DFT results

With DFT (r2SCAN), we obtain for yttrium palladium germanide (Y2Pd2Ge) (C2/c) an electrons per atom (filled shells, Ge 4p) of 3.2 and a band centre from the Fermi level (filled shells, Ge 4p) of -2.77 eV. With DFT (r2SCAN), we obtain for PuCoSn intermetallic (P-62m) an electrons per atom (filled shells, Sn 5s) of 1.2, a band centre from the Fermi level (filled shells, Sn 5s) of -7.59 eV, an electrons per atom (filled shells, Sn 5p) of 2.6 and a band centre from the Fermi level (filled shells, Sn 5p) of -2.71 eV.